DFT results

| formula | case | functional | remark | orders of magnitude by which uptake on W(110) is faster than on SiO2 at 150 °C |
|---|---|---|---|---|
| bare W(110) versus amorphous SiO2 with 4.1 OH per nm² | initial uptake of tricarbonyl(trimethylenemethane)ruthenium after the inhibitor (dimethylamino)trimethylsilane (100 Pa; a layer with a one-molecule gap in each cell wherever it stays), precursor at 10 Pa | transition-state theory on r2SCAN+rVV10 (no better than guessing on published processes) | this method missed its lab check on sticking probabilities; first steps on ideal surfaces, not a film's selectivity; one patch of a glass that a learned potential made; the reference surface relaxed to a lower form; the slab has a lower form; this approach missed its lab check on selectivity; uptake on SiO2 is rough; uptake on W(110) may be too high | 18.1 |